DFT results

With CHGNet 0.3.0+D3(BJ) (machine-learned potential), we obtain for 2H-WSe2 in P63/mmc (+1% uniaxial strain along [11-20]) an elastic strain energy of 0.760 meV per atom and a uniaxial stress (tension positive) of 1.265 GPa.
Calculations on Zr3Nb3C2N4 in P4mm (+3% (001) biaxial strain, out-of-plane dimension fixed) with DFT-PBE (remark: doubtful) yield an elastic strain energy of 41.03 meV per atom.
With r2SCAN+rVV10, we obtain for ScAlN2 in R-3m (+1% biaxial strain in the (10-10) plane) (remark: doubtful: it includes the strain energy of another functional's geometry) an elastic strain energy of 1.054 meV per atom.
With PET-OMAD-S (machine-learned potential), we obtain for wurtzite gallium monophosphide in P6_3mc (+1.5% (0001) biaxial strain, out-of-plane dimension fixed) an elastic strain energy of 5.312 meV per atom and a mean in-plane normal stress in the tension-positive convention of 2.745 GPa.
With rigid-ion Morse (force field), we obtain for Li4TiO4 in Cmcm (-1% uniaxial strain along [001]) an elastic strain energy of 0.415 meV per atom and a uniaxial stress (tension positive) of -1.307 GPa.
With DFT-PBEsol, we obtain for Co3Au3Sn2 in P-6m2 (+3% (0001) biaxial strain, out-of-plane dimension fixed) (remark: doubtful) an elastic strain energy of 21.39 meV per atom.
With SCAN, we obtain for cubic caesium lead bromide in Pm-3m ((111)-plane biaxial strain: +2%) an elastic strain energy of 1.941 meV per atom and a mean in-plane normal stress in the tension-positive convention of 0.412 GPa.
With GFN1-xTB (tight binding), we obtain for zinc blende gallium mononitride (+0.75% uniaxial strain parallel to [001]) an elastic strain energy of 0.231 meV per atom and a uniaxial stress (tension positive) of 0.757 GPa.